DFT results

Task: estimate the r2SCAN+rVV10 result for C₁₇H₁₅N₃S₂ in No. 2.
Answer: energy of formation 0.02 eV/atom

Q: What does r2SCAN+rVV10 give for K3ErSc2Te6 in C2/m?
A: The energy of formation is -1.53 eV/atom.

Task: estimate the DFT (r2SCAN) result for Ca₂NiIn₂ in No. 12.
Answer: energy of formation -0.41 eV/atom

Task: estimate the DFT (r2SCAN) result for CaAu₂ZnAl₂ in No. 164.
Answer: energy of formation -0.53 eV/atom

Q: What does DFT (r2SCAN) give for La₃Pd₆Zn₂ in No. 229?
A: The energy of formation is -0.78 eV/atom.

Q: What does r2SCAN+rVV10 give for C₂₀H₁₂ClNO₄S in No. 2?
A: The energy of formation is -0.17 eV/atom.

Q: What does r2SCAN+rVV10 give for Cs2SiTe2S in C2/m?
A: The energy of formation is -1.01 eV/atom.

Task: estimate the DFT (r2SCAN) result for In3S4 in Fd-3m.
Answer: energy of formation -0.68 eV/atom

Task: estimate the DFT (r2SCAN) result for Ba₂Au₃Zn₄In in No. 115.
Answer: energy of formation -0.50 eV/atom

Q: What does DFT (r2SCAN) give for La₆Mg₂₃P in No. 225?
A: The energy of formation is -0.25 eV/atom.

Task: estimate the DFT (r2SCAN) result for Mg₈Ga₂Sn in No. 12.
Answer: energy of formation -0.11 eV/atom

Task: estimate the DFT (r2SCAN) result for Ca₂RhAl₃ in No. 166.
Answer: energy of formation -0.55 eV/atom